Simulation summary

compound  symmetry  system  method  remark  result
monoclinic InSe  C2/m  -  r2SCAN meta-GGA  -  band gap's slope at 300 K (by vibrations at a fixed lattice) -0.55 meV/K; band gap's zero point shift (by vibrations at a fixed lattice) -58 meV; band gap's shift at 300 K (by vibrations at a fixed lattice) -190 meV
GaSiPS  P3m1  -  r²SCAN and r²SCAN+rVV10  -  electronic permittivity 7.11; ionic permittivity 1.46; refractive index 2.67; birefringence 0.489; reflectance below the gap 0.207; electronic polarisability 13.6 Å³ per formula unit
cubic boron nitride  -  p-type conduction  HSE06 + spin-orbit coupling  -  Seebeck coefficient at 900 K (doping 1e+18 per cm³) 729 μV/K; Seebeck coefficient at 900 K (doping 1e+19 per cm³) 531 μV/K; Seebeck coefficient at 900 K (doping 1e+20 per cm³) 334 μV/K; Seebeck coefficient at 900 K (doping 1e+21 per cm³) 151 μV/K
Ba2Ca2BiAsO  I4mm  at 600 K  r²SCAN+rVV10  -  lattice thermal conductivity (a) 1.6 W/(m K); lattice thermal conductivity (b) 1.6 W/(m K); lattice thermal conductivity (c) 0.71 W/(m K)
magnesium germanium diphosphide (MgGeP$_{2}$)  I$\bar{4}$2d  mobile electrons  PBEsol on HSE06 bands + spin-orbit coupling  -  drift mobility at 300 K (a) 530 cm²/(V s); drift mobility at 300 K (c) 380 cm²/(V s)
lithium metaantimonate (LiSbO$_{3}$)  Pnna  p-type conduction  HSE06 + spin-orbit coupling  -  Seebeck coefficient at 900 K (doping 1e+18 per cm³) 777 μV/K; Seebeck coefficient at 900 K (doping 1e+19 per cm³) 579 μV/K; Seebeck coefficient at 900 K (doping 1e+20 per cm³) 381 μV/K; Seebeck coefficient at 900 K (doping 1e+21 per cm³) 190 μV/K
Ba$_{4}$Ir$_{6}$O$_{19}$  I23  -  r2SCAN meta-GGA  -  vibrational free energy (50 K) 64 meV/atom; vibrational free energy (100 K) 62 meV/atom; vibrational free energy (200 K) 51 meV/atom; vibrational free energy (298 K) 33 meV/atom; vibrational free energy (600 K) -60 meV/atom; vibrational free energy (1000 K) -238 meV/atom
Cu$_{2}$InGaSe$_{4}$  I$\bar{4}$2m  mobile electrons  HSE06 + spin-orbit coupling  -  highest power factor over relaxation time (with a coefficient of at least 100 microvolt per K, 300 K) 1.2 ×10¹⁰ W/(m K² s); highest power factor over relaxation time (with a coefficient of at least 100 microvolt per K, 600 K) 3.3 ×10¹⁰ W/(m K² s); highest power factor over relaxation time (with a coefficient of at least 100 microvolt per K, 900 K) 9.9 ×10¹⁰ W/(m K² s)
6H-Ba$_{3}$FeRu$_{2}$O$_{9}$  -  temperature: 300 K  r²SCAN+U  metallic, and in good metals electrons carry most of the heat; the lattice part leaves out scattering by electrons, so may be too high  lattice thermal conductivity (a) 3.6 W/(m K); lattice thermal conductivity (b) 3.6 W/(m K); lattice thermal conductivity (c) 3.7 W/(m K)
WSb2O6  P-1  electrons  r²SCAN + spin-orbit coupling  -  Seebeck coefficient at 900 K (doping 1e+18 per cm³) -625 μV/K; Seebeck coefficient at 900 K (doping 1e+19 per cm³) -426 μV/K; Seebeck coefficient at 900 K (doping 1e+20 per cm³) -229 μV/K; Seebeck coefficient at 900 K (doping 1e+21 per cm³) -48 μV/K
Bi$_{4}$GeTe$_{6}$S  P$\bar{3}$m1  -  r²SCAN+rVV10  -  mean on site force constant (Bi) 77 N/m; mean on site force constant (Ge) 39 N/m; mean on site force constant (Te) 73 N/m; mean on site force constant (S) 48 N/m
Cd$_{2}$Sn$_{2}$SbP$_{3}$  C2  -  HSE06 + spin-orbit coupling  -  undoped Seebeck coefficient with scattering by density of states (600 K) -659 μV/K; undoped Seebeck coefficient with scattering by density of states (900 K) -430 μV/K
Zn$_{4}$TeSe$_{2}$S  I$\bar{4}$2m  -  r2SCAN meta-GGA  signs depend on the cell's orientation  ions' part of the Pockels coefficient (r63) -0.24 pm/V; ions' part of the Pockels coefficient (r41) -0.25 pm/V
CH$_{5}$ClNO$_{3}$PZn  P2$_{1}$/c  -  HSE06 hybrid DFT  -  electronic permittivity 2.60; refractive index 1.61; birefringence 0.016; reflectance below the gap 0.055; electronic polarisability 11.6 Å³ per formula unit
AgScTe$_{2}$  R3m  -  r²SCAN+rVV10 and r²SCAN  -  strongest infrared line 168 cm-1; strongest infrared line's intensity 1130 km/mol; total infrared intensity 1353 km/mol; highest polar longitudinal frequency 259 cm-1
NaLa(CO$_{3}$)$_{2}$  Pmc2$_{1}$  -  r2SCAN meta-GGA  signs depend on the cell's orientation  piezoelectric strain coefficient (d15) -3.0 pC/N; piezoelectric strain coefficient (d24) 0.8 pC/N; piezoelectric strain coefficient (d31) -1.5 pC/N; piezoelectric strain coefficient (d32) 0.3 pC/N; piezoelectric strain coefficient (d33) 1.5 pC/N